Simulation summary

formula; symmetry; case; functional; remark; result
Pd9Cu2Bi; P4/mmm; neutral Bi-on-Cu antisite, 24-atom cell; DFT-PBEsol; -; density of states within about 0.4 eV of the Fermi energy 0.798 states/eV per atom
triclinic HfCu8In3 intermetallic; P1; neutral In antisite on the Cu site (site 2 of 4), 36-atom cell; DFT-r2SCAN; -; density of states within about 0.4 eV of the Fermi energy 0.312 states/eV per atom
orthorhombic Sr2MgPd3Ge4 (strontium magnesium palladium germanide); C222; Ba substituting for Sr, 1 in 6; r²SCAN+SOC; -; density of states within about 0.4 eV of the Fermi energy 0.462 states/eV per atom
rhombohedral Ga4AlAsSb4; R3m; Ge substituting for Ga (site 4 of 4), 25% Ge; DFT-r2SCAN; -; density of states within about 0.4 eV of the Fermi energy 0.203 states/eV per atom
rhombohedral Ta2V3Mo intermetallic; R-3m; Nb substituting for vanadium, 1 in 12; DFT-r2SCAN; doubtful: the average over energy may be far from the value at the Fermi level itself, and can even change the other way; density of states within about 0.4 eV of the Fermi energy 0.652 states/eV per atom
tetragonal Sn3Te (tin telluride); P4/mmm; Sb substituting for Sn (next to 4 Sn and 2 Te), 1 in 24; DFT (LDA); -; density of states within about 0.4 eV of the Fermi energy 0.454 states/eV per atom
Ti2GaC MAX phase; P63/mmc; Mg substituting for Ti, 1 in 16; DFT-PBEsol; -; density of states within about 0.4 eV of the Fermi energy 0.426 states/eV per atom
trigonal Ag2Cu intermetallic; P-3m1; Pb substituting for Ag (site 2 of 3), 1 in 24; BEEF-vdW; -; density of states within about 0.4 eV of the Fermi energy 0.283 states/eV per atom
hexagonal titanium monosulfide; P63/mmc; -; HSE12; -; density of states within about 0.4 eV of the Fermi energy 0.323 states/eV per atom
Au2GaTe3; Cc; -; DFT-HSE06; -; density of states within about 0.4 eV of the Fermi energy 0.329 states/eV per atom
orthorhombic Ta2TiC3 (tantalum titanium carbide); Pmmm; neutral missing C atom (site 1 of 4), 48-atom cell; vdW-DF3-opt1; -; density of states within about 0.4 eV of the Fermi energy 0.312 states/eV per atom
tetragonal MoWNi6Ga4 intermetallic; I4/mmm; -; TM; -; density of states within about 0.4 eV of the Fermi energy 0.674 states/eV per atom
hexagonal WAl5 intermetallic; P6322; Mg substituting for W, 1 in 8; DFT-r2SCAN; -; density of states within about 0.4 eV of the Fermi energy 0.253 states/eV per atom
HfGe2; C2/c; Si substituting for Ge (8-fold site), 1 in 20; DFT-r2SCAN; -; density of states within about 0.4 eV of the Fermi energy 0.272 states/eV per atom
orthorhombic RuPt4NiGe4 (ruthenium platinum nickel germanide); Amm2; neutral missing Ge atom (next to 2 Ni, 4 Pt and 2 Ru), 30-atom cell; DFT-r2SCAN; -; density of states within about 0.4 eV of the Fermi energy 0.434 states/eV per atom
monoclinic LaY5As6 (lanthanum yttrium arsenide); C2/m; -; MS2; -; density of states within about 0.4 eV of the Fermi energy 0.105 states/eV per atom
Hf5MoN6; P-6m2; neutral N vacancy (site 2 of 3), 48-atom cell; DFT-PBEsol; -; density of states within about 0.4 eV of the Fermi energy 0.403 states/eV per atom
tetragonal Ca2Pd4PAs3; P-4m2; neutral B interstitial, 40-atom cell; optB88-vdW; -; density of states within about 0.4 eV of the Fermi energy 0.381 states/eV per atom
θ-Al2Cu; -; neutral missing Cu atom, 24-atom cell; DFT-PBEsol; -; density of states within about 0.4 eV of the Fermi energy 0.365 states/eV per atom
monoclinic hafnium disilicide; C2/c; Ga substituting for Hf, 1 in 10; DFT-r2SCAN; -; density of states within about 0.4 eV of the Fermi energy 0.253 states/eV per atom
trigonal ZrTiSe3Te; P3m1; Ga substituting for Ti, 1 in 4; DFT-r2SCAN; -; density of states within about 0.4 eV of the Fermi energy 0.199 states/eV per atom
tetragonal dititanium carbide; I41/amd; Ge substituting for C, 1 in 8; DFT-HSE06; -; density of states within about 0.4 eV of the Fermi energy 0.365 states/eV per atom
trigonal Hf3ZrC2Sn2; P3m1; neutral missing C atom (next to 6 Hf), 32-atom cell; optPBE-vdW; -; density of states within about 0.4 eV of the Fermi energy 0.444 states/eV per atom
rhombohedral VRu3Te6 (vanadium ruthenium telluride); R-3; -; DFT-r2SCAN; -; "density of states within about 0.4 eV of the Fermi energy 0.471 states/eV per atom; polycrystalline shear modulus in the Voigt-Reuss-Hill approximation 53.05 GPa; Hill Young's modulus EH 131.6 GPa; elastic constant C11 156.8 GPa; elastic constant C12 53.06 GPa; elastic constant C13 54.34 GPa"